Simulation summary

compound; symmetry; method; superconducting Tc (mu* = 0.10) [K]; superconducting Tc (mu* = 0.16) [K]
InNbS2; P-6m2, hexagonal; DFT (r2SCAN); 3.3; 1.6
Sc5SiS4; I4/m; DFT (r2SCAN); 0.53; 0.00